Simulation summary

Crystal & System & Functional & Remark & Result \\
\hline
surface reaction Ir(CH₂CHCH₂)(CO)₃_ads → Ir(CH₂CHCH)(CO)₃_ads + H_ads on Ir(111) with 5.6 × 10¹⁴ cm⁻² of preadsorbed CO & surface cell area 1.61 nm² & RPBE//rev-vdW-DF2 & the barrier may be far too high, as the path may not begin at the reactant's lowest pose & apparent activation energy relative to the gas-phase reactant 0.66 eV; transition-state energy relative to that on the clean surface, both referenced to the gas phase 1.63 eV \\
surface reaction CH₃CH₂I_ads → CH₂CH₂I_ads + H_ads on Ru(0001) with 2.9 × 10¹⁴ cm⁻² of preadsorbed CH₂CHCH₂ & surface cell area 1.02 nm² & RPBE//rev-vdW-DF2 & any barrier to entering the layer is left out & apparent activation energy relative to the gas-phase reactant 1.55 eV \\